Calculated properties

dibarium nitride (R-3m), (11-20) facet, 6.0 Å film; PBE; nearest-neighbor distance averaged over all atoms 2.486 angstrom; distance between the top and bottom atomic planes of the slab 4.238 angstrom; smallest interatomic separation 2.407 angstrom
TaW3Ag (Cm), (010) facet, 6.8 Å film; PBEsol; nearest-neighbor distance averaged over all atoms 2.665 angstrom; distance between the top and bottom atomic planes of the slab 4.681 angstrom; smallest interatomic separation 2.619 angstrom
ordered Cs0.5Rb0.5 (P21/m), (010) facet, 16.8 Å film; PBEsol; nearest-neighbor distance averaged over all atoms 4.939 angstrom; distance between the top and bottom atomic planes of the slab 12.68 angstrom; smallest interatomic separation 4.905 angstrom
vanadium metal (Im-3m), (110) facet, 10.6 Å film; PBE; nearest-neighbor distance averaged over all atoms 2.517 angstrom; distance between the top and bottom atomic planes of the slab 8.219 angstrom; smallest interatomic separation 2.500 angstrom
HfTi2C3 (P-3m1), (10-10) surface, 10.9 Å film; PBE; nearest-neighbor distance averaged over all atoms 2.109 angstrom; distance between the top and bottom atomic planes of the slab 9.699 angstrom; smallest interatomic separation 1.989 angstrom
W6Mo (R-3), (11-20) facet, 11.9 Å film; PBE; nearest-neighbor distance averaged over all atoms 2.648 angstrom; distance between the top and bottom atomic planes of the slab 10.67 angstrom; smallest interatomic separation 2.529 angstrom
beta-copper(I) gallium oxide, (100) facet, 5.3 Å film; PBEsol; nearest-neighbor distance averaged over all atoms 1.877 angstrom; distance between the top and bottom atomic planes of the slab 3.279 angstrom; smallest interatomic separation 1.847 angstrom
Ga3PAs2 (Imm2), (010) facet, 5.9 Å film; PBEsol; nearest-neighbor distance averaged over all atoms 2.392 angstrom; distance between the top and bottom atomic planes of the slab 4.439 angstrom; smallest interatomic separation 2.366 angstrom
chromium orthoniobate (I-4m2), (100) facet, 7.7 Å film; r2SCAN; nearest-neighbor distance averaged over all atoms 1.901 angstrom; distance between the top and bottom atomic planes of the slab 6.392 angstrom; smallest interatomic separation 1.802 angstrom
ordered In0.5Ga0.5 (Pm-3m), (110) facet, 15.0 Å film; PBEsol; nearest-neighbor distance averaged over all atoms 3.001 angstrom; distance between the top and bottom atomic planes of the slab 12.64 angstrom; smallest interatomic separation 2.995 angstrom
Hf2NbN3 (Immm), (001) facet, 19.0 Å film; PBEsol; nearest-neighbor distance averaged over all atoms 2.196 angstrom; distance between the top and bottom atomic planes of the slab 17.31 angstrom; smallest interatomic separation 2.142 angstrom
PdSeS (P21/c), (010) facet, 5.7 Å film; PBEsol; nearest-neighbor distance averaged over all atoms 2.262 angstrom; distance between the top and bottom atomic planes of the slab 4.838 angstrom; smallest interatomic separation 2.122 angstrom
SrNi2Ge2 (I4/mmm), (101) surface, 7.7 Å film; PBEsol; nearest-neighbor distance averaged over all atoms 2.419 angstrom; distance between the top and bottom atomic planes of the slab 6.538 angstrom; smallest interatomic separation 2.261 angstrom
bismuth antimonide (P2/c), (001) facet, 12.8 Å film; PBEsol; nearest-neighbor distance averaged over all atoms 2.932 angstrom; distance between the top and bottom atomic planes of the slab 9.438 angstrom; smallest interatomic separation 2.873 angstrom
Rb3BrI2 (P4/mmm), (110) facet, 9.1 Å film; PBEsol; nearest-neighbor distance averaged over all atoms 3.593 angstrom; distance between the top and bottom atomic planes of the slab 6.263 angstrom; smallest interatomic separation 3.455 angstrom
PtCdPb (P4/nmm), (100) facet, 11.8 Å film; PBE; nearest-neighbor distance averaged over all atoms 2.771 angstrom; distance between the top and bottom atomic planes of the slab 10.08 angstrom; smallest interatomic separation 2.696 angstrom
Sb3GaSe2S2Te2, 2D sheet; PBEsol; nearest-neighbor distance averaged over all atoms 2.675 angstrom; height difference Δz between the highest and lowest atoms 6.624 angstrom; a 3.942 angstrom; length of lattice vector b 7.077 angstrom; mean bond length at the Se site for 3-fold coordination 2.767 angstrom; mean bond length at the S site for 3-fold coordination 2.678 angstrom
bcc columbium, (111) facet, 6.7 Å film; PBE; nearest-neighbor distance averaged over all atoms 2.682 angstrom; distance between the top and bottom atomic planes of the slab 5.044 angstrom; smallest interatomic separation 2.522 angstrom
purple plague (gold dialuminide) (Fm-3m), (110) facet, 6.4 Å film; PBE; nearest-neighbor distance averaged over all atoms 2.619 angstrom; distance between the top and bottom atomic planes of the slab 4.395 angstrom; smallest interatomic separation 2.600 angstrom
FeSiO3 (C2/c), (001) surface, 9.9 Å film; PBE; nearest-neighbor distance averaged over all atoms 1.701 angstrom; distance between the top and bottom atomic planes of the slab 8.044 angstrom; smallest interatomic separation 1.586 angstrom
yuanjiangite (AuSn), (10-10) facet, 7.5 Å film; PBEsol; nearest-neighbor distance averaged over all atoms 2.778 angstrom; distance between the top and bottom atomic planes of the slab 5.794 angstrom; smallest interatomic separation 2.769 angstrom
bcc gold, (111) facet, 3.7 Å film; PBEsol; nearest-neighbor distance averaged over all atoms 2.696 angstrom; distance between the top and bottom atomic planes of the slab 2.645 angstrom; smallest interatomic separation 2.645 angstrom
monoclinic copper germanium sulphide, (010) facet, 17.0 Å film; PBE; nearest-neighbor distance averaged over all atoms 2.263 angstrom; distance between the top and bottom atomic planes of the slab 15.53 angstrom; smallest interatomic separation 2.210 angstrom
TiTaSi2 (Immm), (100) surface, 7.1 Å film; PBE; nearest-neighbor distance averaged over all atoms 2.570 angstrom; distance between the top and bottom atomic planes of the slab 5.435 angstrom; smallest interatomic separation 2.532 angstrom